Calculated properties

## Ru(0001) with one hcp-bound O atom per four top-layer Ru atoms (2×2 periodicity), surface Ru atom (bonded to 9 Ru, and to Hf of the adsorbate; 1.2 Å below the adsorbate-free surface's top heavy atom) beside the adsorbed product of the step HfCl4 → HfCl3* + Cl*, adsorption density 0.99 nm⁻²
r2SCAN ΔSCF on r2SCAN+rVV10 geometries results
remark: its lab check passed, but had no case like this; the product may have lower forms
binding energy of the Ru 3d5/2 photoemission line (zero at the Fermi level, calibrated using one measured line): 279.50 eV
ruthenium 3d5/2 core-electron binding energy shift (ΔCEBE) from the same level in the substrate: -0.50 eV
initial-state contribution to the Ru 3d5/2 core-level shift relative to the substrate peak: -0.53 eV
final-state relaxation term in BE(Ru 3d5/2) − BE(substrate Ru 3d5/2): 0.03 eV